Cd2SnS3 (space group P-3m1, no. 164) by BLYP => computed energy gap between occupied and unoccupied states 0.060 eV
ordered Ga0.625Al0.375As (space group P3m1, no. 156), neutral As-on-Ga antisite (site 2 of 5), 48-atom host supercell by HSE06@PBE => computed energy gap between occupied and unoccupied states 0.683 eV
SnSi11 (space group R3, no. 146), neutral vacancy on the Si sublattice (site 2 of 7), 24-atom host supercell by GFN1-xTB (tight binding) => computed energy gap between occupied and unoccupied states 0.000 eV
CsMo3Se3 (space group P6_3/m, no. 176), substitutional P on the Se site, substitution level 1/12 by DFT (PBEsol) => computed energy gap between occupied and unoccupied states 0.000 eV
3R graphite (carbon) by DFT (LDA) => computed energy gap between occupied and unoccupied states 0.077 eV
ordered In0.4Ga0.6N (space group R3m, no. 160), substitutional O on the N site (site 2 of 5), 20% O doping by PBE+D3(BJ) => computed energy gap between occupied and unoccupied states 0.000 eV
SiGe7 (space group Amm2), Ga substituting for Ge (site 4 of 5), 1 in 28 by DFT (r2SCAN) => computed energy gap between occupied and unoccupied states 0.000 eV
ordered Cd0.5Zn0.5O (space group P-4m2, no. 115) by PBE+D3(BJ) => computed energy gap between occupied and unoccupied states 0.000 eV
CZGeSe (space group I-4, no. 82), neutral Cu-on-Ge antisite, 32-atom host supercell by AM05 => computed energy gap between occupied and unoccupied states 0.000 eV
Al2S3 (space group Cc), N substituting for S (site 3 of 3), 1 in 18 by hybrid DFT (HSE06) => computed energy gap between occupied and unoccupied states 1.861 eV, total spin magnetic moment of the cell 1 μ_B, maximum local spin moment 0.567 μ_B
WSSe (space group P-3m1, no. 164), substitutional P on the Se site, 25% P doping by DFT (LDA) => computed energy gap between occupied and unoccupied states 0.000 eV
InGa5N6 (space group Cm), C substituting for N (site 1 of 6), 1 in 18 by HSE06@PBE => computed energy gap between occupied and unoccupied states 0.697 eV, total spin magnetic moment of the cell 0.998 μ_B, maximum local spin moment 0.164 μ_B
NaPdPSe4 (space group Fmmm, no. 69), neutral P-on-Pd antisite, 28-atom host supercell by DFT (PBE) => computed energy gap between occupied and unoccupied states 0.000 eV
WMoS2Se2 (space group P-3m1, no. 164), substitutional Nb on the W site, substitution level 1/6 by hybrid DFT (HSE06) => computed energy gap between occupied and unoccupied states 0.000 eV
Hf3S4Se2 (space group P-3m1, no. 164), neutral Cu interstitial, 36-atom host supercell by PBE+D3(BJ) => computed energy gap between occupied and unoccupied states 0.000 eV
carborundum (space group Cmc2_1, no. 36), substitutional In on the Si site (site 2 of 2), +2% equibiaxial strain parallel to (11-20), In doping level 25% by hybrid DFT (HSE06) => computed energy gap between occupied and unoccupied states 0.000 eV
ordered Sn0.375Si0.125Ge0.5 (space group P3m1, no. 156), substitutional In on the Si site, substitution level 1/4 by DFT (PBEsol) => computed energy gap between occupied and unoccupied states 0.000 eV
ordered In0.5Al0.5N (space group P3m1, no. 156), neutral vacancy on the Al sublattice (site 1 of 3), 36-atom host supercell by DFT (PBE) (remark: doubtful: the moment doesn't fit the electron count, so bands are partly filled on this k-mesh) => computed energy gap between occupied and unoccupied states 0.000 eV
half-Heusler ScAuSn by HSEsol => computed energy gap between occupied and unoccupied states 0.298 eV
manganese(II) chromite (space group I4_1md, no. 109), substitutional P on the O site (site 1 of 2), substitution level 1/16 by vdW-DF-cx => computed energy gap between occupied and unoccupied states 0.040 eV
TlInP2 (space group Cm), Cd substituting for In, under -2% of biaxial strain in the (11-20) plane ({110} on the underlying cubic axes), 1 in 9 by DFT (PBE) => computed energy gap between occupied and unoccupied states 0.000 eV
Y4AsO4Cl (space group P2/m, no. 10), substitutional N on the O site (site 1 of 2), 12.5% N doping by hybrid DFT (HSE06) => computed energy gap between occupied and unoccupied states 0.000 eV
InGaAlP3 (space group P3m1, no. 156), substitutional Si on the Ga site, substitution level 1/4 by DFT (PBE) => computed energy gap between occupied and unoccupied states 0.000 eV
ordered Si0.5Ge0.5 (space group Pmma, no. 51), neutral Ge-on-Si antisite, 32-atom supercell under -1.2% (100) biaxial strain ({110} of the parent cubic lattice) by GFN1-xTB (tight binding) => computed energy gap between occupied and unoccupied states 0.000 eV